We ran DFT (PBE) on rhombohedral TiNbN2 (space group R-3m) and found that its mean density of states in a window of roughly ±0.4 eV centred on E_F is 0.444 states/eV per atom and its energy relative to the ordered P4/mmm structure is -15.82 meV per atom.
When matlockite-type SrFCl is calculated with revPBE, the calculated minimum vertical band gap is 6.066 eV.
We ran rev-vdW-DF2 on trigonal VMoSeTe3 (space group P-3m1) and found that its calculated band gap E_g is 0.0 eV.
When monoclinic Cu2GeO2 (space group C2/c) is calculated with SCAN (remark: doubtful: it includes the strain energy of another functional's geometry), the heat of formation is -0.8 eV/atom.
Experimentally, unstrained Fe0.5Ni0.5 (alloy, Fm-3m) has an ordered moment of 2.6 μB (for Fe, neutron diffraction and magnetometry). We ran DFT (PBE) on NiFe (space group Fmmm) (+2% uniaxial strain along [100]) and found that its mean density of states in a window of roughly ±0.2 eV centred on E_F is 0.881 states/eV per atom, its spin polarisation in the vicinity of the Fermi level is -62.78 % and its maximum site-projected spin moment is 2.668 Bohr magnetons.
We ran DFT (r2SCAN) on orthorhombic MnNiF4 (space group Cmmm) and found that its maximum site-projected spin moment is 4.586 Bohr magnetons.
We ran DFT (r2SCAN) on rhombohedral GeSiCSn (space group R3m) and found that its mean density of states in a window of roughly ±0.2 eV centred on E_F is 0.338 states/eV per atom and its mean Fermi velocity ⟨v_F⟩ is 8.670 10⁵ m/s.
When hexagonal CoRu (space group P63/mmc) is calculated with MACE-MPA-0 (machine-learned potential), the bulk modulus B is 250 GPa.
We ran EAM (force field) on monoclinic NiCu4 (space group C2/m) (+3% biaxial strain in the (001) plane) and found that its energy difference ΔE with respect to the unstrained lattice is 9.776 meV per atom and its avg. in-plane stress (+ = tension) is 3.927 GPa.
When tetragonal BaPbSn2O6 (space group P4/mmm) is calculated with DFT (PBE), the lowest zone-center optical phonon frequency (negative if imaginary) is -81.66 cm-1, the mean clamped-ion dielectric constant is 5.513 and the directionally averaged long-wavelength refractive index is 2.348.
We ran RPBE on KSbO3 (space group Pm-3m) (at 2 GPa) and found that its N(E_F) is 0.095 states/eV per atom.
As measured, LiF (NaCl structure, Fm-3m) at ambient pressure has a band gap of 13.6 eV. When LiF (space group Fm-3m) (at 5 GPa) is calculated with GW (G0W0 from PBE), the calculated minimum vertical band gap is 14.46 eV.
When Bi2S2Te (space group I41md) is calculated with PET-MAD-S 1.6 (machine-learned potential), the heat of formation is -0.2 eV/atom.
When rhombohedral CdZrF6 (space group R-3m) is calculated with DFT (PBEsol), the volume per atom is 10 Å^3/atom.
We ran SevenNet-l3i5 (machine-learned potential) on orthorhombic HfZr2GeO8 (space group Amm2) and found that its heat of formation is -2.8 eV/atom.
When Ti2Ru3RhAl2 (space group P4/mmm) (-1% biaxial strain in the (001) plane) is calculated with DFT (r2SCAN), the lattice parameter along the a axis is 3.015 Å, the cell length c is 12.11 Å, the volumetric mass density is 8.381 g/cm3, the mean nearest-neighbour distance is 2.574 Å, the shortest bond length from Al to its first coordination sphere is 2.562 Å and the maximum first-shell bond length around aluminum is 3.015 Å.